Computed values

- 2H-AlN, Pt_Al, neutral defect with 3 unpaired electrons, concentration 1 × 10²⁰ cm⁻³, directionally averaged: r²SCAN + T-matrix and Boltzmann transport (remark: this method missed its lab check; leaves out scattering by the defect's spin or reorientation) lattice thermal conductivity at 300 K with defect scattering from the mass difference only 120 W/mK, lattice thermal conductivity κ_L at 300 K including only the force-constant perturbation of the defect 184 W/mK
- the gas-phase dissociative ionization e⁻ + GaMe(OH2) → Ga(OH2) + CH3⁺ + 2 e⁻: B2GP-PLYP-D3(BJ)//ωB97X-D3(BJ) (remark: not checked against measurements) thermodynamic energy threshold E_thr at 0 K 12.42 eV
- dissociative (e,2e) reaction of gas-phase CoFCl₂ leading to neutral CoFCl and the Cl⁺ ion: B2GP-PLYP-D3(BJ)//ωB97X-D3(BJ) (remark: not checked against measurements) thermodynamic energy threshold E_thr at 0 K 14.62 eV
- rearranged fluorinated (101̄0)-oriented wurtzite ZnO surface with F, after adsorption of 3.0 × 10¹⁴ HF molecules/cm², cell area 1.34 nm²: r²SCAN+rVV10 (remark: a rebuilt layer, which a real surface needn't reach; from a provisional projection) ICOHP before modification, averaged over the intact back bonds to the F and O neighbors of surface Zn that goes on to bind 1 added F -1.84 eV, mean ICOHP of the unbroken Zn–F and Zn–O backbonds after surface modification (surface Zn bound to 1 of the added F atoms) -1.80 eV